MoFe2Al intermetallic (Fm-3m, #225), Pb_Mo center, 1 in 8 by r2SCAN meta-GGA (remark: not the ground state; doubtful) => N(E) within ~0.4 eV of EF 0.648 states/eV per atom, spin polarization near the Fermi level -10.53 %, total spin magnetic moment of the cell 2.179 Bohr magnetons, largest atomic spin magnetic moment 1.298 Bohr magnetons
CaNiRuGe2 (calcium nickel ruthenium germanide) (I-4m2, #119), Mo_Ru center, 1 in 5 by DFT (PBEsol) => N(E) within ~0.4 eV of EF 0.462 states/eV per atom
Y3Si4 (yttrium silicide) (Cmcm, #63), neutral V_Si center (next to 2 Si), 28-atom cell by r2SCAN meta-GGA => N(E) within ~0.4 eV of EF 0.405 states/eV per atom
TiWCoPt intermetallic (Pmmm, #47), neutral V_Ti center, 32-atom cell by N12 => N(E) within ~0.4 eV of EF 1.002 states/eV per atom
Ga3Al5N7As (Cm, #8), neutral V_N center (site 6 of 7), 32-atom cell by DFT (PBEsol) => N(E) within ~0.4 eV of EF 0.097 states/eV per atom
tetragonal Nb4N3, C_N center (site 2 of 2), 1 in 15 by r2SCAN+SOC => N(E) within ~0.4 eV of EF 0.394 states/eV per atom
LaThPt4Si4 (lanthanum thorium platinum silicide) (C2/m, #12) by BEEF-vdW => N(E) within ~0.4 eV of EF 0.565 states/eV per atom
La2Ni4AgSi3 (lanthanum nickel silver silicide) (P-4m2, #115), neutral Ni_La center, 30-atom cell by r2SCAN meta-GGA => N(E) within ~0.4 eV of EF 0.581 states/eV per atom
Sn3Ge4Si5 (Cm, #8), neutral V_Sn center (next to 2 Ge and 2 Si), 24-atom cell by DFT-LDA => N(E) within ~0.4 eV of EF 0.197 states/eV per atom
Ti5Sn3 (P63/mcm), Y substituting for Sn, 1 in 12 by HSE06 hybrid DFT => N(E) within ~0.4 eV of EF 0.579 states/eV per atom
Nb2Ni2GeSi (Pmc21, #26) by OFR2 => N(E) within ~0.4 eV of EF 0.622 states/eV per atom
CaMnRhP2 (calcium manganese rhodium phosphide) (I-4m2, #119), neutral O_i center, 25-atom cell by N12 => N(E) within ~0.4 eV of EF 0.471 states/eV per atom